First-principles data

Q: What does DFT-r2SCAN give for Mn3MoN4 (space group P63/mmc)?
A: The volumetric mass density is 6.85 g/cm³, the formation energy ΔE$_{cp}$ relative to the most competing phases is 7 meV per atom, the crystal binding energy relative to isolated atoms is 4.92 eV/atom and the DOS at E$_F$ is 0.13 per eV per atom.

Q: What does DFT-r2SCAN give for B$_3$Be$_6$Sc$_2$Si$_3$Zr$_4$ (space group P$\bar{6}$2m, No. 189)?
A: The volume per atom is 13.2 Å³ per atom.

Task: estimate the r²SCAN+rVV10 result for the (20-1) surface of Mg3In4Te9 (space group C2) (remark: may be polar).
Answer: E$_{surf}$ 0.54 J m⁻²

Task: estimate the DFT-r2SCAN result for Fe$_3$SiSn (space group R$\bar{3}$m, No. 166).
Answer: volumetric mass density 7.13 g/cm³, formation energy ΔE$_{cp}$ relative to the most competing phases 121 meV per atom, crystal binding energy relative to isolated atoms 4.44 eV/atom and DOS at E$_F$ 0.42 per eV per atom

Q: What does DFT-HSE06 give for B-site ordered inverse spinel nickel ferrite (space group P4$_1$22, No. 91)?
A: The total magnetic moment per atom is 0.29 μB/atom.
In experiments on NiFe2O4 (inverse spinel, Fd-3m), the saturation moment per atom is 0.329 μB (extrapolated to 0 K).

Task: estimate the DFT-r2SCAN result for YScF6 (space group Pmn21).
Answer: volume per atom 11.5 Å³ per atom

Q: What does r²SCAN+U give for CoTeO4 (space group P21/c)?
A: The volume per atom is 11.2 Å³ per atom.

Q: What does DFT-r2SCAN give for Mg3Co4Ge3 (space group P4/nmm)?
A: The volumetric mass density is 5.91 g/cm³, the formation energy ΔE$_{cp}$ relative to the most competing phases is 5 meV per atom, the crystal binding energy relative to isolated atoms is 3.75 eV/atom and the DOS at E$_F$ is 0.47 per eV per atom.

Task: estimate the r²SCAN+DMFT at 600 K with a fixed double counting, paramagnetic result for Co$_8$In$_5$Ir$_2$Ti$_5$ (space group I4/m, No. 87) (double counting: fixed, bands: r2scan, kelvin: 600).
Answer: DMFT spectral gap in the paramagnetic state 0.0 eV, largest long-lived local moment along one axis in paramagnetic DMFT 0.49 μB and highest DMFT-calculated instantaneous local moment along the quantization axis 1.56 μB

Q: What does DFT-HSE06 give for Mg5NiPdO8 (space group Immm)?
A: The volume per atom is 9.7 Å³ per atom.

Task: estimate the r²SCAN+U+rVV10 result for O$_7$V$_2$W (space group Cm, No. 8).
Answer: maximum local magnetic moment 0.73 μB, volume magnetization μ$_{0M}$ 0.00 T and FM stabilisation energy against the most favourable competing order -13.6 meV per magnetic atom

Task: estimate the DFT-r2SCAN result for the (112) surface plane of CoGaNi$_6$ (space group P4/mmm, No. 123).
Answer: vacuum work function 4.89 eV

Q: What does r²SCAN+U give for CrCuLiO$_4$Zn (space group P2/m, No. 10) (remark: with a gain too small to trust)?
A: The spin-spiral rotation angle per unit length is 164 ° per nm, the spin-spiral period length 2π/q is 22 angstrom and the angle away from parallel or antiparallel alignment for the spiral's nearest rotating spins is 48 °.

Q: What does DFT-r2SCAN give for the (110) surface plane of GePo$_4$RaTl$_2$ (space group P$\bar{4}$2$_1$c, No. 114)?
A: The E$_{surf}$ is 0.18 J m⁻².

Q: What does r²SCAN+rVV10 give for FO$_4$Sn$_2$V (space group P2$_1$/c, No. 14)?
A: The total magnetic moment per atom is 0.00 μB/atom.

Task: estimate the r²SCAN+rVV10 result for AsCu$_3$Te$_4$ (space group P$\bar{4}$3m, No. 215).
Answer: total magnetic moment per atom 0.00 μB/atom